Computed values

formula	case	functional	remark	shortest bond from adsorbate Rh to surface B [Å]	shortest bond from adsorbate Rh to surface Rh [Å]	shortest bond from adsorbate Cl to surface Rh [Å]	shortest bond from adsorbate P to surface Rh [Å]	Rh-Cl bond length within the adsorbate [Å]	Rh-P bond length within the adsorbate [Å]
B-precovered Rh(211) (11.2 B per nm²) with adsorbed RhCl(PF3)2	surface cell area 1.78 nm²	rev-vdW-DF2	the surface itself rearranges; a bond is so stretched that an adsorbate may be little more than its pieces; it may split as it lands	2.03	2.69	2.47	2.20	2.48	2.17